Calculated properties

With RPA@r2SCAN, we obtain for Mo2SiC (Imm2) an E_form of 0.09 eV atom⁻¹.
With LDA, we obtain for AlB2-type YSi₂ (+3.6% uniaxial strain along [1-100]) (remark: doubtful) a strain energy of -6.199 meV atom⁻¹.